[r²SCAN] hexagonal LiIO3, +1.6% biaxial strain in the (0001) plane, other dimensions held: mean nearest-neighbour (NN) spacing = 1.866 Å, shortest I nearest-neighbour distance = 1.813 Å, distance from I to its farthest first-shell neighbor = 1.813 Å
[HSE06] AlGa3P4 (P3m1), +3.6% shear strain between [0001] and [1-100]: mean nearest-neighbour (NN) spacing = 2.358 Å, shortest Ga nearest-neighbour distance = 2.356 Å, distance from Ga to its farthest first-shell neighbor = 2.377 Å
[GGA-PBEsol] KSc2FeO6 (R-3), on the lattice of KLa2FeO6: mean nearest-neighbour (NN) spacing = 2.020 Å, avg. NN distance at the Sc site (6 neighbors) = 2.162 Å
[r²SCAN] Cd2Zn3S4Te (R3m), on the lattice of Mg2Zn3S4Te: mean nearest-neighbour (NN) spacing = 2.389 Å, average distance from the Cd site to its first coordination shell = 2.580 Å
[r²SCAN+D3(BJ)] 1T-TiTe2, +4.5% shear strain between [1-100] and [11-20]: mean nearest-neighbour (NN) spacing = 2.742 Å, shortest Ti nearest-neighbour distance = 2.742 Å, distance from Ti to its farthest first-shell neighbor = 2.781 Å
[r²SCAN] InGa2BP4 (Pm), on the lattice of InGa2BAs4: mean nearest-neighbour (NN) spacing = 2.282 Å, average distance from the P site to its first coordination shell = 2.367 Å
[GGA-PBEsol] TaPt2 (Cmcm), +1.5% uniaxial strain along [100], other dimensions held: mean nearest-neighbour (NN) spacing = 2.713 Å, shortest Pt nearest-neighbour distance = 2.713 Å, distance from Pt to its farthest first-shell neighbor = 3.128 Å
[r²SCAN] cubic GaSb, +2.25% shear strain between [110] and [001]: mean nearest-neighbour (NN) spacing = 2.643 Å, shortest Ga nearest-neighbour distance = 2.643 Å, distance from Ga to its farthest first-shell neighbor = 2.668 Å
[r²SCAN+D3(BJ)] Y4Se3SCl4 (Fmm2), +1.5% shear strain between [100] and [001]: mean nearest-neighbour (NN) spacing = 2.704 Å, shortest Y nearest-neighbour distance = 2.653 Å, distance from Y to its farthest first-shell neighbor = 2.867 Å
[r²SCAN] AgBaIrH6 (F-43m), on the lattice of NaBaIrH6: mean nearest-neighbour (NN) spacing = 1.918 Å, avg. NN distance at the Ag site (12 neighbors) = 2.767 Å
[rVV10] Al2Ge4O11 (P-1), on the lattice of Al2Si4O11: mean nearest-neighbour (NN) spacing = 1.756 Å, avg. NN distance at the Ge site (4 neighbors) = 1.776 Å
[r²SCAN] Ba2Zn3 (R-3m), on the lattice of Ba2Au3: mean nearest-neighbour (NN) spacing = 3.158 Å, average distance from the Zn site to its first coordination shell = 3.104 Å